First-principles data

We ran r2SCAN+rVV10 on rock-salt MgO co-substituted with 1 Li at Mg sites and 1 F at O sites in 16 formula units (lowest-energy configuration found, relaxed to zero stress, space group I4mm) (remark: not checked against measurements) and found that its mean magnesium–ligand distance is 2.089 angstrom, its minimum Mg bond distance d_min is 1.989 angstrom, its effective co-ordination number of magnesium is 6, its largest Mg displacement magnitude u_max from ideal positions is 0.08 angstrom, its mean lithium–ligand distance is 2.112 angstrom and its minimum Li bond distance d_min is 1.976 angstrom. We ran r2SCAN+rVV10 on rock-salt MgO co-substituted with 2 Sc at Mg sites and 2 N at O sites in 16 formula units (lowest arrangement found, stress-free, space group Fmmm) (remark: not checked against measurements) and found that its mean magnesium–ligand distance is 2.118 angstrom, its minimum Mg bond distance d_min is 2.081 angstrom, its effective co-ordination number of magnesium is 6, its largest Mg displacement magnitude u_max from ideal positions is 0.03 angstrom, its mean scandium–ligand distance is 2.139 angstrom and its minimum Sc bond distance d_min is 2.084 angstrom.